Simulation summary

a parallel bilayer of SnS2 on GaS in AbbA AbC stacking (sites lettered from the bottom, anions in capitals, strained to a common lattice) was studied in r2SCAN+rVV10 (remark: not checked against measurements), where its energy relative to AbbA BcA stacking equals 66.24 meV per unit cell, its interlayer spacing between the facing atomic planes equals 3.781 Å and its electrostatic potential step (vacuum above minus below) equals -17.5 mV. Within r2SCAN+rVV10, a parallel bilayer of PtSe2 on GaSe midway between AbbA BcA and AbbA CaB stacking (sites lettered from the bottom, anions in capitals, strained to a common lattice) (remark: not checked against measurements) is found to have an energy relative to AbbA BcA stacking of 15.63 meV per unit cell, an interlayer spacing between the facing atomic planes of 3.302 Å and an electrostatic potential step (vacuum above minus below) of -142.4 mV. Within r2SCAN+rVV10, a parallel bilayer of PtS2 on GaS with its upper layer shifted 1/6 of the cell's long diagonal from AbbA AbC stacking (sites lettered from the bottom, anions in capitals, strained to a common lattice, AbbA BcA is at 1/3) (remark: not checked against measurements) is found to have an energy relative to AbbA BcA stacking of 49.66 meV per unit cell, an interlayer spacing between the facing atomic planes of 3.485 Å and an electrostatic potential step (vacuum above minus below) of -89.8 mV. Within optB86b-vdW, a parallel bilayer of CdI2-type CaCl2 on InSe midway between AbbA BcA and AbbA CaB stacking (sites lettered from the bottom, anions in capitals, strained to a common lattice) (remark: not checked against measurements; sensitive to the choice of valence shells) is found to have an energy relative to AbbA BcA stacking of 13.75 meV per unit cell and an interlayer spacing between the facing atomic planes of 3.181 Å.